Calculations on a large two-dimensional adatom island on the (211) face of Mo (space group Im3̄m, No. 229) (unreconstructed, Wulff shape at 0 K from the step along [-111], the step along [01-1] (that of faces tilted towards (111)) and the step along [0-11] (that of faces tilted towards (100))) with RPBE on rescaled PBEsol geometries (remark: the same calculation in r2SCAN+rVV10 missed its lab check; not converged with the slab's thickness or the k-mesh) yield a ratio of maximum to minimum island width of 1.59, a relative contribution of step edges parallel to [1̄11] to the island perimeter of 55 %, a [011̄] step share of the island perimeter (step type of faces miscut towards (111)) of 22 % and a [01̄1] step share of the island perimeter (step type of faces miscut towards (100)) of 22 %.